Relaxed structures from a DFT study of P substituting for Al at the coincidence interface of IrAl(110) with O-terminated α-quartz SiO2(0001)

They can include metastable forms and reference structures, such as a clean host or a free molecule. Learned potentials proposed many of the starting structures, and made any amorphous part.

A periodic cell (Al62Ir63O72PSi30), relaxed in r2SCAN with the first 38 atoms held:
228
Lattice="0 8.4671 0 -14.9678 0 0 -0.5509 -0.9643 24.3807" pbc="T T T"
Al -13.237 5.798 0.03
Ir -11.654 3.869 0.143
Al -4.306 5.952 0.079
Ir -8.662 8.091 0.149
Ir -5.742 3.913 0.219
Ir -14.893 3.962 0.206
Ir -8.649 4.043 0.19
Ir -2.746 4.045 0.237
Ir -14.695 8.234 0.212
Ir -11.917 8.236 0.198
Ir -2.844 8.154 0.217
Ir -5.69 8.269 0.213
Si -12.215 1.579 21.498
Si -9.733 5.807 21.552
Si -14.733 5.739 21.717
Si -7.29 1.727 21.75
Si -2.18 1.705 21.793
Si -4.706 5.992 21.775
O -13.592 0.952 21.983
O -0.994 4.904 22.312
O -10.976 5.304 22.412
O -5.91 1.82 22.624
O -8.476 5.984 22.592
O -3.346 6.146 22.655
O -8.473 1.477 22.832
O -11.264 1.665 22.831
O -3.3 1.253 22.92
O -0.937 1.65 22.893
O -5.817 5.534 22.92
O -13.713 5.913 22.992
Al -14.182 0.908 23.604
Al -2.096 5.154 23.636
Al -4.886 0.878 23.799
Al -7.585 5.045 23.811
Al -10.874 5.057 24.145
Al -10.785 0.637 24.218
Al -1.925 0.715 24.338
Al -7.863 0.76 24.372
Al -13.239 3.764 2.088
Al -10.238 3.791 2.134
Al -10.266 8.015 2.075
Al -1.268 8.019 2.146
Ir -14.768 1.712 2.199
Ir -11.742 1.671 2.183
Ir -8.775 1.664 2.154
Ir -5.777 1.688 2.213
Ir -2.783 1.677 2.189
Al -7.261 3.802 2.172
Al -4.267 3.78 2.193
Al -1.298 3.814 2.225
Ir -14.746 5.906 2.186
Ir -11.762 5.901 2.156
Ir -8.778 5.916 2.183
Ir -5.78 5.914 2.196
Ir -2.768 5.937 2.237
Al -13.277 8.041 2.213
Al -7.258 8.009 2.167
Al -4.276 8.042 2.224
Al -13.255 1.689 4.246
Al -10.281 1.679 4.232
Al -7.268 1.679 4.249
Al -13.273 5.917 4.234
Al -10.258 5.919 4.233
Al -7.281 5.922 4.247
Al -4.272 1.684 4.27
Al -1.287 1.688 4.254
Ir -14.747 3.795 4.305
Ir -11.766 3.803 4.272
Ir -8.767 3.78 4.28
Ir -5.777 3.8 4.303
Ir -2.784 3.803 4.31
Al -4.278 5.925 4.264
Al -1.269 5.928 4.279
Ir -14.762 8.043 4.305
Ir -11.761 8.016 4.279
Ir -8.777 8.039 4.28
Ir -5.778 8.027 4.305
Ir -2.769 8.034 4.32
Ir -14.756 1.674 6.39
Ir -11.767 1.672 6.357
Ir -8.772 1.683 6.365
Ir -5.769 1.665 6.371
Ir -2.775 1.681 6.373
Al -13.279 3.8 6.416
Al -10.271 3.797 6.38
Al -7.246 3.797 6.412
Al -4.287 3.799 6.417
Al -1.272 3.799 6.425
Ir -14.754 5.924 6.386
Ir -11.776 5.915 6.351
Ir -8.759 5.908 6.35
Ir -5.779 5.92 6.375
Ir -2.776 5.911 6.377
Al -13.27 8.033 6.435
Al -10.282 8.034 6.387
Al -7.274 8.031 6.418
Al -4.26 8.03 6.435
Al -1.285 8.036 6.469
Ir -11.728 3.796 8.424
Ir -2.793 3.816 8.443
Al -10.265 5.974 8.39
Al -10.29 1.644 8.477
Al -13.249 1.719 8.513
Al -7.26 1.712 8.472
Al -4.245 1.679 8.522
Al -1.299 1.686 8.543
Ir -14.782 3.82 8.486
Ir -8.81 3.825 8.457
Ir -5.75 3.797 8.466
Al -13.291 5.895 8.547
Al -7.268 5.895 8.542
Al -4.276 5.933 8.511
Al -1.292 5.941 8.546
Ir -14.718 8.037 8.534
Ir -11.776 8.032 8.506
Ir -8.785 8.048 8.458
Ir -5.8 8.02 8.479
Ir -2.788 8.041 8.492
Ir -5.746 1.618 10.491
Ir -14.732 1.696 10.513
Ir -8.786 1.818 10.488
P -10.214 3.842 10.486
Ir -11.69 5.728 10.451
Ir -8.848 5.927 10.519
Al -7.363 -0.379 10.612
Ir -2.821 1.47 10.645
Ir -11.69 1.882 10.568
Ir -14.781 5.901 10.598
Ir -5.795 5.855 10.562
Ir -2.807 6.1 10.582
Ir -13.195 -0.406 10.879
Ir -4.096 3.794 10.935
Ir -1.429 3.767 10.899
Al -10.518 7.913 11.12
Al -13.468 3.75 11.23
Al -7.012 3.608 11.253
Al -4.504 7.889 11.332
Al -1.008 -0.388 11.374
Al -7.296 5.919 12.518
Al -10.004 1.654 12.589
Al -4.532 1.781 12.615
Al -12.908 6.096 12.562
Al -2.118 5.168 12.823
Al -1.058 2.224 12.886
O -10.362 -0.063 12.992
O -7.528 4.177 13.002
O -13.145 4.299 13.001
O -4.833 -0.015 13.107
O -1.082 0.298 13.136
O -2.222 3.667 13.84
O -9.477 2.571 13.926
O -6.888 6.885 13.852
O -14.731 2.474 14.02
O -2.037 6.487 13.963
O -12.167 6.713 13.988
O -4.497 2.44 14.191
Si -8.419 3.696 14.331
Si -5.828 -0.5 14.353
Si -13.741 3.646 14.42
Si -11.145 7.875 14.367
Si -1.368 7.844 14.493
O -6.659 0.764 14.907
Si -3.489 3.464 14.872
O -9.179 5.014 14.866
O -11.91 0.686 14.979
O -14.511 4.893 15.097
O -4.248 4.855 15.175
O -2.255 0.406 15.381
O -12.57 3.147 15.427
O -15.055 7.426 15.422
O -10.001 7.417 15.416
O -7.376 3.211 15.463
O -4.912 7.378 15.542
Si -6.908 1.805 16.113
Si -9.472 6.044 16.082
Si -12.059 1.786 16.152
O -2.817 2.892 16.217
Si -14.566 6.074 16.191
Si -4.485 6.014 16.278
Si -2.223 1.446 16.62
O -10.626 2.013 16.86
O -13.118 6.308 16.855
O -8.114 6.303 16.916
O -5.557 2.023 16.972
O -8.081 1.259 17.077
O -0.73 1.671 17.144
O -10.609 5.464 17.072
O -3.117 6.286 17.069
O -13.111 1.276 17.276
O -5.615 5.574 17.343
O -0.622 5.608 17.362
O -3.217 0.915 17.772
Si -9.482 1.443 17.853
Si -11.99 5.739 17.867
Si -7.073 5.73 18.008
Si -14.461 1.439 18.144
Si -2.021 5.8 18.137
Si -4.666 1.486 18.206
O -9.878 0.002 18.465
O -12.438 4.336 18.527
O -7.527 4.279 18.544
O -5.418 0.243 18.873
O -2.51 4.445 18.881
O -14.777 0.108 19.011
O -11.802 6.825 19.043
O -9.317 2.472 19.087
O -14.354 2.691 19.156
O -4.47 2.687 19.267
O -7.024 6.715 19.298
O -1.876 6.939 19.262
Si -10.803 -0.547 19.676
Si -8.442 3.657 19.722
Si -13.305 3.766 19.765
Si -6.236 -0.54 19.999
Si -0.907 -0.499 20.027
Si -3.512 3.78 19.953
O -11.602 0.689 20.303
O -9.396 4.775 20.351
O -14.105 4.986 20.443
O -1.885 0.64 20.644
O -4.484 4.877 20.64
O -7.245 0.465 20.739
O -12.378 3.066 20.877
O -7.488 3.085 20.906
O -9.939 7.25 20.853
O -2.627 3.074 21.115
O -5.176 7.37 21.101
O -15.155 7.218 21.245

A periodic cell (Al62Ir63O72PSi30), relaxed in r2SCAN with the first 38 atoms held:
228
Lattice="0 8.4671 0 -14.9678 0 0 -0.5509 -0.9643 24.3807" pbc="T T T"
Al -13.237 5.798 0.03
Ir -11.654 3.869 0.143
Al -4.306 5.952 0.079
Ir -8.662 8.091 0.149
Ir -5.742 3.913 0.219
Ir -14.893 3.962 0.206
Ir -8.649 4.043 0.19
Ir -2.746 4.045 0.237
Ir -14.695 8.234 0.212
Ir -11.917 8.236 0.198
Ir -2.844 8.154 0.217
Ir -5.69 8.269 0.213
Si -12.215 1.579 21.498
Si -9.733 5.807 21.552
Si -14.733 5.739 21.717
Si -7.29 1.727 21.75
Si -2.18 1.705 21.793
Si -4.706 5.992 21.775
O -13.592 0.952 21.983
O -0.994 4.904 22.312
O -10.976 5.304 22.412
O -5.91 1.82 22.624
O -8.476 5.984 22.592
O -3.346 6.146 22.655
O -8.473 1.477 22.832
O -11.264 1.665 22.831
O -3.3 1.253 22.92
O -0.937 1.65 22.893
O -5.817 5.534 22.92
O -13.713 5.913 22.992
Al -14.182 0.908 23.604
Al -2.096 5.154 23.636
Al -4.886 0.878 23.799
Al -7.585 5.045 23.811
Al -10.874 5.057 24.145
Al -10.785 0.637 24.218
Al -1.925 0.715 24.338
Al -7.863 0.76 24.372
Al -13.238 3.765 2.09
Al -10.24 3.792 2.135
Al -10.268 8.016 2.073
Al -1.266 8.021 2.146
Ir -14.767 1.714 2.2
Ir -11.744 1.673 2.181
Ir -8.775 1.664 2.153
Ir -5.777 1.689 2.215
Ir -2.781 1.679 2.188
Al -7.262 3.803 2.173
Al -4.266 3.78 2.193
Al -1.296 3.814 2.226
Ir -14.743 5.907 2.186
Ir -11.762 5.903 2.155
Ir -8.779 5.917 2.182
Ir -5.781 5.914 2.198
Ir -2.766 5.938 2.236
Al -13.277 8.042 2.213
Al -7.26 8.009 2.167
Al -4.275 8.042 2.221
Al -10.287 1.683 4.229
Al -7.272 1.681 4.248
Al -13.268 5.917 4.239
Al -10.262 5.918 4.234
Al -7.288 5.921 4.248
Al -13.253 1.691 4.251
Al -4.267 1.685 4.267
Al -1.285 1.689 4.256
Ir -14.746 3.796 4.309
Ir -11.765 3.805 4.273
Ir -8.769 3.783 4.28
Ir -5.775 3.8 4.306
Ir -2.782 3.802 4.311
Al -4.274 5.924 4.259
Al -1.266 5.928 4.275
Ir -14.76 8.044 4.305
Ir -11.761 8.018 4.277
Ir -8.782 8.039 4.278
Ir -5.777 8.026 4.304
Ir -2.767 8.035 4.317
Ir -14.758 1.675 6.393
Ir -11.764 1.679 6.356
Ir -8.786 1.688 6.354
Ir -5.762 1.663 6.369
Ir -2.776 1.682 6.378
Al -13.271 3.801 6.425
Al -10.276 3.799 6.399
Al -7.254 3.799 6.406
Al -4.283 3.797 6.415
Al -1.269 3.798 6.431
Ir -14.756 5.926 6.383
Ir -11.769 5.916 6.357
Ir -8.771 5.906 6.356
Ir -5.774 5.92 6.375
Ir -2.775 5.911 6.373
Al -13.263 8.036 6.435
Al -10.293 8.036 6.392
Al -7.281 8.032 6.392
Al -4.25 8.031 6.425
Al -1.285 8.039 6.465
Al -7.27 1.747 8.409
Ir -11.735 3.803 8.438
Ir -2.802 3.815 8.446
Ir -8.751 8.057 8.428
Al -13.243 1.719 8.506
Al -10.291 1.678 8.531
Al -4.255 1.673 8.546
Ir -14.784 3.818 8.494
Ir -8.762 3.818 8.47
Ir -5.74 3.792 8.485
Al -13.296 5.904 8.52
Al -10.255 5.945 8.463
Al -7.261 5.863 8.49
Al -4.267 5.933 8.505
Al -1.294 5.942 8.543
Ir -14.728 8.043 8.528
Ir -11.766 8.042 8.484
Ir -5.832 8.017 8.483
Ir -2.796 8.039 8.485
Al -1.305 1.687 8.554
P -7.295 -0.372 10.453
Ir -8.727 1.638 10.492
Ir -5.828 1.564 10.49
Ir -14.727 1.725 10.515
Ir -11.762 5.807 10.452
Ir -5.793 5.927 10.542
Ir -8.727 6.13 10.524
Ir -11.733 1.759 10.589
Al -10.192 3.866 10.632
Ir -14.792 5.871 10.575
Ir -2.815 6.087 10.582
Ir -2.859 1.456 10.654
Ir -13.289 -0.422 10.912
Ir -4.142 3.796 10.912
Ir -1.438 3.759 10.895
Al -7.168 3.638 11.128
Al -13.297 3.747 11.2
Al -10.626 7.909 11.205
Al -1.016 -0.385 11.359
Al -4.38 7.88 11.407
Al -7.285 5.891 12.545
Al -10.085 1.692 12.563
Al -4.563 1.823 12.598
Al -12.866 6.081 12.6
Al -2.124 5.172 12.819
Al -1.08 2.233 12.889
O -10.364 -0.043 13.021
O -7.521 4.15 12.982
O -13.16 4.301 13.011
O -4.848 0.012 13.107
O -1.093 0.303 13.124
O -2.244 3.672 13.835
O -9.506 2.594 13.896
O -6.844 6.847 13.869
O -14.755 2.475 14.025
O -2.034 6.492 13.959
O -12.133 6.701 14.026
O -4.53 2.464 14.183
Si -8.423 3.692 14.309
Si -5.825 -0.499 14.361
Si -13.759 3.644 14.422
Si -11.13 7.881 14.4
Si -1.364 7.85 14.487
O -6.677 0.75 14.91
Si -3.51 3.474 14.868
O -9.162 5.025 14.852
O -11.915 0.679 15.008
O -14.523 4.894 15.103
O -4.254 4.872 15.174
O -2.25 0.415 15.375
O -12.587 3.142 15.428
O -15.054 7.43 15.42
O -9.976 7.429 15.437
O -7.395 3.198 15.453
O -4.892 7.402 15.549
Si -6.921 1.8 16.11
Si -9.463 6.039 16.081
Si -12.069 1.792 16.166
O -2.836 2.894 16.208
Si -14.567 6.078 16.193
Si -4.48 6.03 16.28
Si -2.229 1.454 16.615
O -10.635 2.025 16.872
O -13.117 6.309 16.854
O -8.11 6.292 16.924
O -5.567 2.02 16.967
O -8.09 1.259 17.08
O -0.741 1.69 17.147
O -10.61 5.454 17.058
O -3.108 6.29 17.068
O -13.121 1.283 17.291
O -5.607 5.589 17.348
O -0.618 5.616 17.372
O -3.224 0.917 17.764
Si -9.489 1.447 17.858
Si -11.987 5.733 17.86
Si -7.066 5.728 18.015
Si -14.475 1.446 18.15
Si -2.021 5.799 18.141
Si -4.673 1.486 18.201
O -9.883 0.005 18.467
O -12.442 4.332 18.521
O -7.514 4.274 18.549
O -5.421 0.24 18.869
O -2.514 4.441 18.875
O -14.794 0.11 19.006
O -11.795 6.815 19.039
O -9.316 2.474 19.093
O -14.364 2.694 19.168
O -4.475 2.686 19.263
O -7.024 6.712 19.305
O -1.884 6.931 19.274
Si -10.805 -0.55 19.677
Si -8.437 3.658 19.725
Si -13.306 3.766 19.765
Si -6.235 -0.54 19.999
Si -0.914 -0.502 20.03
Si -3.515 3.778 19.95
O -11.608 0.684 20.304
O -9.392 4.779 20.348
O -14.101 4.989 20.444
O -1.89 0.637 20.647
O -4.484 4.877 20.639
O -7.244 0.467 20.737
O -12.376 3.065 20.874
O -7.487 3.088 20.911
O -9.94 7.251 20.855
O -2.629 3.072 21.111
O -5.174 7.371 21.102
O -15.154 7.219 21.245

A periodic cell (Al62Ir63O72PSi30), relaxed in r2SCAN with the first 38 atoms held:
228
Lattice="0 8.4671 0 -14.9678 0 0 -0.5509 -0.9643 24.3807" pbc="T T T"
Al -13.237 5.798 0.03
Ir -11.654 3.869 0.143
Al -4.306 5.952 0.079
Ir -8.662 8.091 0.149
Ir -5.742 3.913 0.219
Ir -14.893 3.962 0.206
Ir -8.649 4.043 0.19
Ir -2.746 4.045 0.237
Ir -14.695 8.234 0.212
Ir -11.917 8.236 0.198
Ir -2.844 8.154 0.217
Ir -5.69 8.269 0.213
Si -12.215 1.579 21.498
Si -9.733 5.807 21.552
Si -14.733 5.739 21.717
Si -7.29 1.727 21.75
Si -2.18 1.705 21.793
Si -4.706 5.992 21.775
O -13.592 0.952 21.983
O -0.994 4.904 22.312
O -10.976 5.304 22.412
O -5.91 1.82 22.624
O -8.476 5.984 22.592
O -3.346 6.146 22.655
O -8.473 1.477 22.832
O -11.264 1.665 22.831
O -3.3 1.253 22.92
O -0.937 1.65 22.893
O -5.817 5.534 22.92
O -13.713 5.913 22.992
Al -14.182 0.908 23.604
Al -2.096 5.154 23.636
Al -4.886 0.878 23.799
Al -7.585 5.045 23.811
Al -10.874 5.057 24.145
Al -10.785 0.637 24.218
Al -1.925 0.715 24.338
Al -7.863 0.76 24.372
Ir -8.782 1.67 2.149
Al -13.241 3.77 2.094
Al -10.246 3.797 2.137
Al -10.272 8.022 2.074
Ir -14.77 1.718 2.209
Ir -11.75 1.678 2.184
Ir -5.778 1.695 2.209
Ir -2.779 1.685 2.191
Al -7.266 3.808 2.17
Al -4.265 3.787 2.192
Al -1.295 3.822 2.229
Ir -14.745 5.913 2.193
Ir -11.768 5.908 2.157
Ir -8.787 5.922 2.176
Ir -5.782 5.922 2.189
Ir -2.764 5.945 2.236
Al -13.282 8.05 2.217
Al -7.261 8.018 2.164
Al -1.268 8.028 2.15
Al -4.273 8.051 2.223
Al -10.295 1.693 4.237
Al -7.276 1.692 4.243
Al -10.27 5.925 4.235
Al -7.293 5.931 4.233
Al -13.258 1.702 4.264
Al -4.272 1.697 4.267
Al -1.285 1.701 4.27
Ir -14.749 3.806 4.321
Ir -11.774 3.814 4.277
Ir -8.778 3.79 4.272
Ir -5.782 3.812 4.29
Ir -2.783 3.818 4.309
Al -13.274 5.926 4.25
Al -4.278 5.939 4.254
Al -1.267 5.94 4.287
Ir -11.77 8.027 4.279
Ir -8.786 8.049 4.265
Ir -5.782 8.039 4.295
Ir -2.767 8.047 4.321
Ir -14.764 8.055 4.322
Ir -8.784 1.696 6.347
Ir -8.768 5.917 6.332
Ir -5.792 5.935 6.349
Ir -14.755 1.698 6.423
Ir -11.776 1.697 6.371
Ir -5.777 1.683 6.359
Ir -2.783 1.702 6.372
Al -10.285 3.808 6.403
Al -7.263 3.808 6.397
Al -4.305 3.813 6.391
Al -1.263 3.816 6.437
Ir -14.757 5.936 6.412
Ir -11.778 5.921 6.361
Ir -2.783 5.934 6.371
Al -13.271 8.05 6.444
Al -10.278 8.047 6.369
Al -7.285 8.048 6.396
Al -4.263 8.055 6.424
Al -13.268 3.816 6.45
Al -1.293 8.061 6.495
Ir -8.759 3.817 8.435
Ir -2.816 3.835 8.405
Al -10.232 5.934 8.417
Ir -11.733 8.045 8.422
Ir -8.784 8.054 8.414
Al -10.289 1.697 8.507
Al -7.275 1.711 8.457
Al -4.258 1.703 8.547
Ir -11.749 3.816 8.482
Ir -5.758 3.813 8.456
Al -7.27 5.92 8.51
Al -4.322 5.951 8.455
Ir -14.721 8.068 8.538
Ir -5.81 8.05 8.45
Ir -2.832 8.08 8.506
Al -13.269 1.721 8.609
Al -1.338 1.698 8.568
Ir -14.765 3.842 8.552
Al -13.322 5.94 8.604
Al -1.317 5.979 8.558
Ir -11.668 5.882 10.44
Ir -8.775 1.7 10.498
Ir -5.785 1.666 10.491
Ir -5.804 5.908 10.539
Ir -8.757 5.956 10.522
Ir -2.95 6.138 10.518
Al -7.319 -0.377 10.599
Ir -14.915 1.697 10.602
Ir -11.673 1.747 10.602
Ir -2.848 1.55 10.731
Al -10.203 3.853 10.654
Ir -14.989 6.095 10.693
Ir -1.505 3.917 10.806
Ir -13.004 -0.391 10.922
Ir -4.161 3.838 10.857
Al -13.316 3.769 11.053
Al -7.206 3.657 11.154
Al -10.253 7.914 11.198
Al -4.513 7.951 11.333
P -15.038 -0.296 11.725
Al -7.261 5.918 12.54
Al -9.988 1.69 12.608
Al -4.558 1.807 12.617
Al -12.725 6.043 12.593
Al -2.182 5.394 12.737
Al -1.273 2.655 12.809
O -13.203 4.299 12.935
O -7.508 4.183 13.009
O -10.27 -0.043 13.057
O -4.852 0.025 13.122
O -0.382 -0.12 13.284
O -2.346 3.893 13.766
O -14.928 2.573 13.946
O -9.484 2.622 13.946
O -6.83 6.863 13.886
O -12.02 6.636 14.037
O -2.141 6.592 13.994
O -4.539 2.528 14.167
Si -13.822 3.648 14.35
Si -8.404 3.733 14.336
Si -5.82 -0.473 14.378
Si -11.071 7.865 14.404
Si -1.261 7.79 14.561
Si -3.562 3.583 14.837
O -6.682 0.783 14.905
O -9.151 5.061 14.872
O -11.924 0.634 14.982
O -2.092 0.599 15.148
O -14.508 4.923 15.079
O -4.357 4.929 15.192
O -12.667 3.073 15.337
O -7.377 3.241 15.481
O -9.944 7.46 15.492
O -4.892 7.466 15.597
O -15.186 7.352 15.719
Si -12.101 1.764 16.121
Si -6.933 1.823 16.111
O -2.791 2.988 16.12
Si -9.429 6.062 16.114
Si -14.572 5.97 16.302
Si -4.468 6.087 16.312
Si -2.189 1.534 16.486
O -10.677 2.025 16.842
O -13.105 6.234 16.897
O -8.064 6.301 16.939
O -5.588 2.031 16.982
O -3.035 6.274 17.019
O -8.121 1.276 17.054
O -0.742 1.75 17.126
O -10.566 5.461 17.096
O -13.144 1.263 17.255
O -5.551 5.653 17.428
O -0.586 5.413 17.467
O -3.221 0.926 17.574
Si -9.519 1.467 17.833
Si -11.947 5.711 17.898
Si -7.036 5.745 18.047
Si -14.486 1.456 18.128
Si -2.011 5.752 18.149
Si -4.641 1.453 18.151
O -9.89 0.028 18.466
O -12.386 4.308 18.558
O -7.482 4.285 18.567
O -5.346 0.183 18.83
O -2.577 4.431 18.88
O -14.821 0.122 18.981
O -9.332 2.511 19.052
O -11.782 6.816 19.057
O -14.341 2.69 19.159
O -1.872 6.916 19.25
O -4.435 2.61 19.265
O -7.03 6.727 19.337
Si -10.796 -0.54 19.683
Si -8.44 3.668 19.717
Si -13.296 3.762 19.776
Si -6.197 -0.53 19.986
Si -0.92 -0.504 20.016
Si -3.544 3.751 19.965
O -11.606 0.693 20.3
O -9.395 4.792 20.336
O -14.1 4.985 20.444
O -1.9 0.632 20.642
O -7.198 0.498 20.704
O -4.518 4.844 20.658
O -12.38 3.071 20.9
O -7.513 3.087 20.916
O -9.933 7.261 20.864
O -2.63 3.076 21.122
O -5.149 7.376 21.098
O -15.153 7.216 21.228

A periodic cell (Al62Ir63O72PSi30), relaxed in r2SCAN with the first 38 atoms held:
228
Lattice="0 8.4671 0 -14.9678 0 0 -0.5509 -0.9643 24.3807" pbc="T T T"
Al -13.237 5.798 0.03
Ir -11.654 3.869 0.143
Al -4.306 5.952 0.079
Ir -8.662 8.091 0.149
Ir -5.742 3.913 0.219
Ir -14.893 3.962 0.206
Ir -8.649 4.043 0.19
Ir -2.746 4.045 0.237
Ir -14.695 8.234 0.212
Ir -11.917 8.236 0.198
Ir -2.844 8.154 0.217
Ir -5.69 8.269 0.213
Si -12.215 1.579 21.498
Si -9.733 5.807 21.552
Si -14.733 5.739 21.717
Si -7.29 1.727 21.75
Si -2.18 1.705 21.793
Si -4.706 5.992 21.775
O -13.592 0.952 21.983
O -0.994 4.904 22.312
O -10.976 5.304 22.412
O -5.91 1.82 22.624
O -8.476 5.984 22.592
O -3.346 6.146 22.655
O -8.473 1.477 22.832
O -11.264 1.665 22.831
O -3.3 1.253 22.92
O -0.937 1.65 22.893
O -5.817 5.534 22.92
O -13.713 5.913 22.992
Al -14.182 0.908 23.604
Al -2.096 5.154 23.636
Al -4.886 0.878 23.799
Al -7.585 5.045 23.811
Al -10.874 5.057 24.145
Al -10.785 0.637 24.218
Al -1.925 0.715 24.338
Al -7.863 0.76 24.372
Al -13.234 3.774 2.09
Al -10.232 3.802 2.134
Al -10.262 8.025 2.075
Al -1.266 8.031 2.147
Ir -14.764 1.724 2.196
Ir -11.736 1.681 2.179
Ir -8.77 1.672 2.152
Ir -5.773 1.698 2.216
Ir -2.78 1.687 2.19
Al -7.258 3.812 2.175
Al -4.265 3.79 2.196
Al -1.296 3.825 2.226
Ir -14.74 5.916 2.183
Ir -11.756 5.911 2.152
Ir -8.771 5.926 2.181
Ir -5.776 5.923 2.2
Ir -2.765 5.947 2.237
Al -7.255 8.02 2.169
Al -13.272 8.053 2.213
Al -4.274 8.053 2.225
Al -13.245 1.705 4.243
Al -10.272 1.695 4.232
Al -13.261 5.932 4.234
Al -10.248 5.932 4.233
Al -7.265 1.695 4.253
Al -4.268 1.702 4.274
Al -1.28 1.705 4.252
Ir -14.739 3.811 4.301
Ir -11.755 3.819 4.268
Ir -8.76 3.796 4.279
Ir -5.77 3.818 4.31
Ir -2.779 3.822 4.311
Al -7.278 5.936 4.254
Al -4.272 5.94 4.268
Al -1.263 5.944 4.274
Ir -11.751 8.031 4.275
Ir -5.772 8.042 4.313
Ir -2.765 8.049 4.322
Ir -14.755 8.06 4.3
Ir -8.769 8.053 4.279
Ir -11.753 1.695 6.349
Ir -11.757 5.933 6.349
Ir -14.746 1.696 6.381
Ir -8.767 1.703 6.358
Ir -5.764 1.695 6.377
Ir -2.767 1.712 6.37
Al -13.258 3.821 6.41
Al -10.259 3.815 6.396
Al -7.244 3.82 6.421
Al -4.278 3.821 6.428
Al -1.258 3.823 6.419
Ir -14.747 5.949 6.375
Ir -8.754 5.926 6.352
Ir -5.766 5.943 6.39
Ir -2.768 5.931 6.383
Al -13.251 8.054 6.43
Al -10.269 8.052 6.393
Al -7.269 8.054 6.423
Al -4.251 8.06 6.439
Al -1.275 8.063 6.46
Ir -11.735 3.822 8.432
Al -10.239 5.95 8.44
Ir -8.775 8.064 8.436
Al -13.23 1.736 8.493
Al -10.291 1.702 8.506
Al -7.268 1.727 8.492
Al -4.249 1.695 8.542
Al -1.275 1.71 8.547
Ir -14.762 3.844 8.472
Ir -8.748 3.828 8.452
Ir -5.739 3.807 8.496
Ir -2.769 3.816 8.46
Al -13.276 5.927 8.503
Al -7.249 5.93 8.538
Al -4.252 5.969 8.513
Al -1.287 5.968 8.548
Ir -14.71 8.065 8.519
Ir -11.754 8.058 8.481
Ir -5.788 8.076 8.486
Ir -2.767 8.093 8.478
Ir -11.733 5.857 10.438
Ir -8.814 1.694 10.5
Ir -14.711 1.768 10.516
Ir -8.768 5.98 10.526
Al -7.308 -0.353 10.639
Ir -5.724 1.687 10.577
Ir -11.742 1.763 10.577
Al -10.236 3.862 10.639
Ir -14.745 5.918 10.567
Ir -5.764 5.948 10.565
Ir -2.785 6.249 10.595
Ir -2.84 1.47 10.683
Ir -13.235 -0.384 10.879
Ir -1.358 3.865 10.869
Ir -4.067 3.978 10.887
Al -7.313 3.684 11.091
Al -13.258 3.775 11.184
Al -10.43 7.915 11.166
Al -0.957 -0.35 11.372
Al -4.5 7.95 11.539
P -4.339 2.287 12.252
Al -10.009 1.668 12.6
Al -7.295 5.904 12.553
Al -12.856 6.103 12.582
Al -0.963 2.203 12.81
Al -2.056 5.207 12.793
O -10.359 -0.049 13.025
O -7.539 4.155 12.978
O -13.125 4.317 12.997
O -1.043 0.302 13.146
O -4.784 -0.343 13.243
O -4.442 2.449 13.838
O -2.207 3.718 13.81
O -9.484 2.57 13.947
O -6.996 6.828 13.941
O -14.722 2.495 14.017
O -1.975 6.474 13.968
O -12.137 6.708 14.018
Si -8.404 3.684 14.326
Si -13.724 3.663 14.41
Si -11.121 7.873 14.402
Si -5.857 7.865 14.406
Si -1.33 7.837 14.494
Si -3.496 3.471 14.758
O -6.622 0.737 14.91
O -9.168 4.988 14.892
O -11.902 0.673 15.014
O -4.353 4.778 15.13
O -14.49 4.905 15.099
O -2.258 0.331 15.404
O -12.554 3.151 15.413
O -7.345 3.184 15.438
O -15.014 7.44 15.431
O -9.971 7.409 15.44
O -5.053 7.287 15.694
Si -6.919 1.77 16.102
O -2.96 2.777 16.086
Si -9.436 6.033 16.099
Si -12.075 1.792 16.162
Si -14.537 6.082 16.197
Si -4.53 5.909 16.302
Si -2.262 1.411 16.596
O -10.66 2.018 16.903
O -13.087 6.307 16.859
O -8.065 6.281 16.921
O -5.573 2.006 16.972
O -3.107 6.158 17.004
O -8.111 1.258 17.062
O -0.79 1.754 17.125
O -10.573 5.468 17.105
O -13.17 1.298 17.253
O -5.586 5.42 17.422
O -0.596 5.616 17.37
O -3.23 0.912 17.78
Si -9.5 1.429 17.862
Si -11.969 5.729 17.877
Si -7.058 5.681 18.03
Si -14.517 1.469 18.12
Si -2.017 5.769 18.117
Si -4.684 1.478 18.209
O -9.89 -0.02 18.458
O -7.572 4.246 18.548
O -12.439 4.324 18.52
O -5.431 0.235 18.878
O -2.492 4.415 18.874
O -14.852 0.126 18.961
O -9.328 2.43 19.121
O -11.806 6.804 19.069
O -14.376 2.698 19.157
O -1.921 6.932 19.228
O -4.478 2.683 19.268
O -7.004 6.681 19.312
Si -10.806 -0.557 19.682
Si -8.468 3.635 19.737
Si -13.31 3.761 19.759
Si -3.512 3.774 19.948
Si -6.241 -0.552 20.005
Si -0.946 -0.51 20
O -11.602 0.68 20.309
O -9.417 4.76 20.359
O -14.099 4.979 20.45
O -4.472 4.882 20.635
O -7.248 0.46 20.741
O -1.908 0.623 20.652
O -12.38 3.06 20.867
O -7.494 3.088 20.916
O -9.927 7.251 20.854
O -2.628 3.072 21.114
O -5.175 7.373 21.11
O -15.165 7.204 21.202
